First-principles data

compound & symmetry & method & Hill-averaged shear modulus G_H [GPa] & Young's modulus (Voigt–Reuss–Hill average) [GPa] & elastic tensor component C11 [GPa] & elastic tensor component C12 [GPa] & elastic tensor component C13 [GPa] & elastic tensor component C33 [GPa] \\
\hline
Mg7In2 & P-31m & MACE-MPA-0 (machine-learned potential) & 12.55 & 33.79 & 52.64 & 31.04 & 24.99 & 62.19 \\